First-principles data

At the PBE+D3(BJ) level, Bi4TeSe2 (C2/m) shows a mean distance from Se to its 3 nearest neighbours of 2.911 Å. According to PW91, Si3GeSn2 (Imm2) (remark: doubtful: the gap is so narrow that the bands may be inverted) has a mean electron mass of 0.25 m_e.